[r2SCAN+rVV10] orthorhombic Cs2TlI3 (space group No. 71): formation energy from the elements = -1.39 eV per atom
[r2SCAN] hexagonal Ca2Pt7Ga12 (space group No. 174): formation energy from the elements = -0.74 eV per atom
[r2SCAN] monoclinic PdAsO4·H2O (space group No. 15): formation energy from the elements = -0.96 eV per atom
[r2SCAN] tetragonal Co5Al2GeB2 (space group No. 127): formation energy from the elements = -0.32 eV per atom
[r2SCAN] monoclinic Ca4AgAu2 (space group No. 8): formation energy from the elements = -0.57 eV per atom
[r2SCAN] orthorhombic Zn2GaO2N (space group No. 36): formation energy from the elements = -1.30 eV per atom
[r2SCAN+rVV10] rhombohedral Rb2ErInI6 (space group No. 148): formation energy from the elements = -1.41 eV per atom
[r2SCAN] tetragonal Rh2MoIn (space group No. 123): formation energy from the elements = -0.30 eV per atom
[r2SCAN+rVV10] monoclinic Cs3Sc2NpSe6 (space group No. 12): formation energy from the elements = -1.83 eV per atom
[r2SCAN+rVV10] monoclinic Rb2PmYSe4 (space group No. 10): formation energy from the elements = -2.03 eV per atom
[r2SCAN+rVV10] monoclinic CsTl3U2Te6 (space group No. 12): formation energy from the elements = -0.78 eV per atom
[r2SCAN+rVV10] tetragonal Y2S (space group No. 129): formation energy from the elements = -1.54 eV per atom
[r2SCAN] orthorhombic Er2Ni2Ga (space group No. 71): formation energy from the elements = -0.62 eV per atom
[r2SCAN] orthorhombic TiCuZnGa (space group No. 47): formation energy from the elements = -0.28 eV per atom
[r2SCAN+rVV10] C3H9In (space group R-3): formation energy from the elements = -0.06 eV per atom
[r2SCAN] orthorhombic Au5In3 (space group No. 63): formation energy from the elements = -0.18 eV per atom
[r2SCAN] orthorhombic Mn3CuAl4 (space group No. 47): formation energy from the elements = -0.29 eV per atom
[r2SCAN+rVV10] orthorhombic Y2ZnSb (space group No. 38): formation energy from the elements = -0.85 eV per atom
[r2SCAN] cubic Tl4HgPu3O12 (space group No. 229): formation energy from the elements = -1.88 eV per atom
[r2SCAN+rVV10] monoclinic Ba2Cu2USe6 (space group No. 12): formation energy from the elements = -1.29 eV per atom
[r2SCAN+rVV10] TlAg3HfTe4 (space group P-43m): formation energy from the elements = -0.33 eV per atom
[r2SCAN+rVV10] triclinic C10H13CuN3O7 (space group No. 2): formation energy from the elements = -0.52 eV per atom
[r2SCAN+U+rVV10] trigonal RbCuMn2Cl8 (space group No. 147): formation energy from the elements = -1.33 eV per atom
[r2SCAN] orthorhombic Mg3Hf2Ni2 (space group No. 65): formation energy from the elements = -0.26 eV per atom